Relaxed structures from a DFT study of the aqueous oxidation of the Ge-H bond of GeH(GeH3)2-H (a cluster model of germanium) by HO2⁻; 4 further explicit waters, one-step oxidation

They can include metastable forms and fragments. Learned potentials proposed many of the starting structures.

A reactant or product on its own (9 H and 6 O atoms, charge -1, singlet), relaxed in B3LYP-D4 in a continuum of water:
15
pbc="F F F"
O 0.137 0.913 -0.981
O 0.115 -0.879 2.527
O 0.075 -0.495 -3.197
O 1.85 -0.256 0.558
O -1.958 0.516 0.369
O -1.624 1.028 1.683
H 0.33 1.849 -1.134
H 0.794 -0.739 1.811
H 2.214 -0.996 0.051
H -0.234 -1.77 2.374
H -1.101 0.729 -0.195
H 0.083 0.073 -2.36
H -0.852 -0.513 -3.476
H 1.209 0.225 -0.083
H -1.038 0.313 2.052
